First-principles data

We ran r2SCAN+rVV10 on the reaction SnCl3* → SnCl2* + Cl* (decomposition of an adsorbed fragment; the group's Cl moves to a surface Si atom that is three or more bonds from its site, and its Sn atom bonds to a surface Si atom that is three or more bonds from its site) at the two atoms of one dimer (Si-SnCl3 and Si-Cl) on otherwise clean Si(001)-2×1 (2.36 nm² cell) (remark: the saddle covers only a later part of the step; the surface rearranged as it relaxed) and found that its Cl-Si distance at the transition state (a bond that the reaction forms) is 2.10 Å, its Sn-Si distance at the transition state (a bond that the reaction forms) is 3.16 Å, its Sn-Cl distance at the transition state (a bond that the reaction breaks) is 4.91 Å and its lower bound on the transition state's imaginary frequency is 22 cm-1.
When the reaction SiCl2* → SiCl* + Cl* (decomposition of an adsorbed fragment; the group's Cl moves to a surface Si atom that is two bonds from its site) bridging the two atoms of one dimer (Si and Si) on otherwise clean Si0.5Ge0.5(001)-(2×1) strained to the Si lattice constant (−2.0%) (2.36 nm² cell) is calculated with r2SCAN+rVV10 (remark: one random arrangement of the alloy), the Cl-Si distance at the transition state (a bond that the reaction forms) is 2.25 Å, the Si-Cl distance at the transition state (a bond that the reaction breaks) is 2.58 Å and the lower bound on the transition state's imaginary frequency is 79 cm-1.
When the reaction SiH3Cl → SiH3* + Cl* on SiO2 (amorphous, dried, strained exposed Si, 1.4 free OH/nm²) (1.45 nm² cell) is calculated with r2SCAN+rVV10 (remark: one patch of a glass that a learned potential made; the slab has a lower form), the Cl-Si distance at the transition state (a bond that the reaction forms) is 2.27 Å, the Si-O distance at the transition state (a bond that the reaction forms) is 2.05 Å, the Si-O distance at the transition state (a bond that the reaction breaks) is 1.91 Å and the lower bound on the transition state's imaginary frequency is 167 cm-1.